Simulation summary

r²SCAN+U+rVV10 predicts that CsTlFeBr4 (P2_1/m) has a mean Bader basin volume (Cs) of 39.2 Å³, a mean Bader basin volume (Tl) of 31.6 Å³, a mean Bader basin volume (Fe) of 13.8 Å³ and a mean Bader basin volume (Br) of 39.1 Å³.